[transition-state theory on optB88-vdW//r²SCAN+rVV10] fully H-covered 4H-SiC(0001) with one adatom on each top Si site, reaction Si-H* + SiMe3(NMe2) → Si-NMe2* + SiHMe3 (SiMe3(NMe2) = (dimethylamino)trimethylsilane), 0.98 nm² surface unit cell, gas-phase pressure of 10 Pa (remark: r2SCAN+rVV10 missed its lab check on sticking probabilities; on the hexagonally stacked one of this polytype's two terraces; with estimated vibrations): log10 of the net rate per site in s⁻¹ at 150 °C, ignoring competing reactions = -38.6, log10 of the net rate per site in s⁻¹ at 250 °C, ignoring competing reactions = -31.7, log10 of the net rate per site in s⁻¹ at 350 °C, ignoring competing reactions = -27.0, log10 of the net rate per site in s⁻¹ at 450 °C, ignoring competing reactions = -23.6
[r²SCAN+rVV10] α-cristobalite SiO2(101) slab bearing 4.9 single silanols (≡Si-OH) per square nanometer of surface, band of the bend of OH bonded to Si (2 modes per cell) at the reacting site before the step O-HfCl3* + H2O → O-HfCl2(OH)* + HCl (earlier: HfCl4 binds at O-H and loses Cl as HCl), computational cell 1.6 nm² in area (remark: such values missed their lab check in r2SCAN+rVV10; less sure, as it couples to atoms that were held): intensity-weighted mean harmonic frequency = 862 cm^-1, ν̃_harm with H replaced by ²H = 711 cm^-1
[binary-encounter-Bethe (BEB) theory on Hartree-Fock orbitals with an ωB97M-V threshold] gaseous CuBr2, name: copper dibromide (remark: not checked against measurements; Hartree-Fock's electronic state may differ from DFT's): maximum total EI cross section = 11.0 Å², electron impact energy at maximum σ_ion = 64 eV
[r²SCAN+rVV10] one Zr atom on free-standing monolayer h-BN with a single B vacancy whose 3 rim atoms are replaced by O (remark: not checked against measurements; the highest hop lies on one face, not in the crossing; assumes that the spin changes freely): through-sheet diffusion barrier from the deepest site = 1.69 eV
[r²SCAN] cubic Pt (Fm-3m, no. 225), F at an interstitial site (F_i), energetically preferred site, F with 4 neighboring Pt (remark: run without spin, though r2SCAN would give the crystal moments; rough, from a coarse k-mesh): defect relaxation volume = 16.6 Å^3
[r²SCAN] low-density a-InGaZnO4 (ρ = 4.75 g/cm³), O atom (neighbours Ga at 1.86 Å (which has 4 O), Ga at 1.87 Å (3 O), Ga at 1.94 Å (4 O); 3.0 Å from the defect) at an O vacancy (charge +1; the missing O was bonded to 1 Ga and 2 Zn; nearest metals Ga at 1.8 Å, Zn at 2.6 Å, Zn at 2.8 Å, In at 3.0 Å and Ga at 3.7 Å) (remark: not checked against measurements; a learned potential made the glass; this form is never the stable one in HSE06): ¹⁷O Fermi contact term = -45.5 MHz, smallest-magnitude ¹⁷O A-tensor principal component = -33.7 MHz, ¹⁷O hyperfine tensor eigenvalue of second-largest magnitude = -33.9 MHz, principal value of A(¹⁷O) with the largest magnitude = -68.7 MHz
[HSE06-D3(BJ)//r²SCAN+rVV10] amorphous HfO2 with 6.7 OH per nm², reaction O-H* + HfCp(NMe2)3 → O-Hf(C5H5)(NMe2)2* + HNMe2 (HfCp(NMe2)3 = (cyclopentadienyl)tris(dimethylamido)hafnium), 1.19 nm² cell (remark: r2SCAN+rVV10 missed its lab check on barriers; a lower path may exist; one patch of a glass that a learned potential made): transition-state energy relative to the separated reactants = -1.75 eV
[harmonic transition-state theory on RPBE//rev-vdW-DF2] SiHI3(ads) → SiHI2(ads) + I(ads) on the Cu(111) surface (remark: it probably has a faster way to split; a reactant or product has no intact minimum): log10 of the reactive uptake coefficient per gas-surface collision at T = 300 °C = -10.7
[RPBE on r²SCAN geometries] Ti3SiC2 (P63/mmc), Cu migration by the vacancy mechanism, on Si's site, paired with a vacancy of Si (remark: not checked against measurements; activation energies built on it missed their lab check): migration barrier within the (001) plane = 0.77 eV, E_saddle,max (solute hops) − E_min (solute–vacancy pair) = 0.47 eV
[transition-state theory on rev-vdW-DF2//r²SCAN+rVV10] bare TiN(100), bis(ethylcyclopentadienyl)ruthenium adsorbed on a full inhibitor layer of pyrrole (bound by pyrrole → C4H4N* + ½ H2; 3.9 per nm²), less one molecule per cell,, 1.78 nm² cell (remark: not checked against measurements; its electronic state is in doubt; the adsorbed precursor has a lower state, perhaps behind a barrier; the inhibitors move aside, over an unknown barrier; with estimated vibrations): Arrhenius activation energy for molecular desorption (250 °C) = 0.83 eV, log10(k_des/s⁻¹) for molecular desorption at 150 °C = 8.3, log10(k_des/s⁻¹) for molecular desorption at 250 °C = 10.2, log10(k_des/s⁻¹) for molecular desorption at 350 °C = 11.5
[HSE06-D3(BJ)//r²SCAN+rVV10] five-coordinate site of α-AlF3(01-12), reaction AlI2* + F* → Al vacancy + AlFI2(g) at a top Al atom (originally bonded to 5 F), periodic surface cell, 1.92 nm² in area (remark: not checked against measurements; a state may be metastable): energy to desorb the etch product = 3.75 eV
[DD-PBE0 + transition-state theory with r²SCAN prefactors] a-Ga-Zn-O (Ga:Zn = 5:1) containing an H_i defect, 174-atom cell, configuration 3 (remark: a learned potential made the glass; the activation energy is too high, to judge by measurements): trap-limited defect diffusivity at 100 °C as log10(D in cm²/s), E_F at the CBM, trapping in charge state -1 = -30.7, trap-limited defect diffusivity at 200 °C as log10(D in cm²/s), E_F at the CBM, trapping in charge state -1 = -24.3, trap-limited defect diffusivity at 300 °C as log10(D in cm²/s), E_F at the CBM, trapping in charge state -1 = -20.3, trap-limited defect diffusivity at 400 °C as log10(D in cm²/s), E_F at the CBM, trapping in charge state -1 = -17.4
[harmonic transition-state theory on r²SCAN+rVV10//rev-vdW-DF2] CCCHO(ads) → CCCO(ads) + H(ads) on the Ru(10-15) surface (remark: the same calculation in rev-vdW-DF2 missed its lab check on barriers): log10 of the forward rate coefficient in s⁻¹ at 200 °C = 8.1, log10 of the forward rate coefficient in s⁻¹ at 300 °C = 9.1, log10 of the forward rate coefficient in s⁻¹ at 400 °C = 9.8, lg(k_rev/s⁻¹) at 300 °C, site-normalised, unit coverages = 6.3
[transition-state theory on HSE06-D3(BJ)//r²SCAN+rVV10] amorphous Si3N4 with 4.3×10¹⁴ cm⁻² NH2 and 4.3×10¹⁴ cm⁻² NH, reaction N-H* + ZrCp(NMe2)3 → N-Zr(C5H5)(NMe2)2* + HNMe2 (ZrCp(NMe2)3 = (cyclopentadienyl)tris(dimethylamido)zirconium), 1.16 nm² surface unit cell, gas-phase pressure of 10 Pa (remark: r2SCAN+rVV10 missed its lab check on sticking probabilities; its edge-sharing tetrahedra may be unusually reactive; one patch of a glass that a learned potential made; the slab has a lower form): Arrhenius activation energy of the surface reaction starting from the adsorbed state at 250 °C = 0.44 eV, log10(k/s⁻¹) from the adsorbed state at 250 °C = 6.6, log10(k_rev/s⁻¹) at 250 °C = 9.6, log10 of the reaction probability at 250 °C = -1.8
[a collision-limit estimate on ωB97M(2)//PBE0-D3(BJ)] gas-phase reaction Mo(nPr)Cl5 → MoCl5 + nPr (remark: not checked against measurements): upper limit of log10 k∞ (k∞ in s⁻¹) at 200 °C = 10.5, upper limit of log10 k∞ (k∞ in s⁻¹) at 300 °C = 12.2
[r²SCAN+rVV10] (100) HfF4, reaction Hf* + 4 F* + H(Me2amd)(g) → Hf vacancy + HfF3(Me2amd)(g) + HF(g) (Me2amd = N,N'-dimethylacetamidinate) at a top Hf atom (originally bonded to 6 F), periodic surface cell, 1.52 nm² in area (remark: this method missed its lab check on which materials etch): overall reaction energy, normalised to the number of atoms removed = 3.84 eV
[r²SCAN+rVV10] 5 ML film of WSe2 with layer sequence (AbA)(BcB)(CaC)(AbA)(BcB), stacking written from the bottom layer up, anion sites capitalized (remark: not checked against measurements): interlayer binding energy per unit area per interface = 21.88 meV Å⁻²
[ωB97M-V//ωB97X-D3(BJ)] gaseous Fe(CO)4(NH3), name: amminetetracarbonyliron: Fe 3d weight in the excess-electron MO of the fragmented anion = 50 %, C 2p weight in the excess-electron MO of the fragmented anion = 26 %, O 2p weight in the excess-electron MO of the fragmented anion = 17 %, spatial extent (rms radius) of the excess-electron orbital in the fragmented anion = 1.7 angstrom
[RPBE//r²SCAN+rVV10] H-covered W(110) at a coverage of 1.2 H atoms/nm², starting from the clean surface, removal of one surface atom as W(g), periodic surface cell, 0.85 nm² in area (remark: not checked against measurements; an upper bound): ΔE_rem (minimum over sites found, any ligands supplied by the surface) = 9.29 eV
[ωB97M-V/SMD//B3LYP-D4] aqueous-phase reaction of HF2⁻ with Si(OH)3-SiH2OH (Si cluster model) that breaks the Si-Si bond, explicit solvation by 3 further H2O, 1 mol dm⁻³ etchant, by an associative mechanism (remark: this method missed its lab check): ΔG‡ at 25 °C (maximum rise in G from the reactants or any prior minimum) = 60.9 kJ/mol, log10(k_Eyring/s⁻¹) per bond at 25 °C with 1 mol/L etchant = 2.1, log_10 of the per-bond second-order Eyring rate constant (M⁻¹ s⁻¹) at 25 °C in the dilute limit = 2.1
[ωB97X-D3(BJ)] gaseous Si(OMe)2, name: dimethoxosilicon: shortest Si–O bond length (central atom to ligand) = 1.636 angstrom, longest Si(center)–O(ligand) distance = 1.659 angstrom, θ_O-Si-O = 101 °
[scalar-relativistic r²SCAN] an isolated pair of neutral He and Xe atoms, lowest electronic state found, positive if the Xe end is positive: dipole moment with the atoms 0.35 Å apart = 0.45 D, dipole moment with the atoms 0.4 Å apart = 1.75 D, dipole moment with the atoms 0.45 Å apart = 2.38 D, dipole moment with the atoms 0.5 Å apart = 3.98 D, dipole moment with the atoms 0.6 Å apart = 4.19 D, dipole moment with the atoms 0.7 Å apart = 2.96 D
[HSE06 on r²SCAN geometries] amorphous phase of In-Ga-Zn-O with 5:1:3 cation stoichiometry, Ga atom (neighbours O at 1.89, 1.89, 1.99 and 2.02 Å; H at 1.71 Å; nearest metal In at 3.01 Å; 1.71 Å from the defect) at an O vacancy holding one H (charge +1; as H on metal; the missing O was bonded to 1 Ga and 2 Zn; nearest metals Ga at 1.8 Å, Zn at 2.0 Å, Zn at 2.3 Å, Zn at 2.9 Å and Zn at 3.2 Å) (remark: such values missed their lab check; a learned potential made the glass): quadrupole interaction constant C_Q of the ⁷¹Ga nucleus = -6.9 MHz, quadrupolar asymmetry = 0.76
[HSE06] interstitial H in amorphous In-Zn oxide (In:Zn = 2:1), 168-atom sample no. 5 (remark: a learned potential made the glass; not checked against measurements; the RPA puts such levels lower in energy; the trap may ionise in a larger cell): thermodynamic (+1/-1) level measured downwards from the conduction band minimum, with the site optimized separately for each charge state = -1.01 eV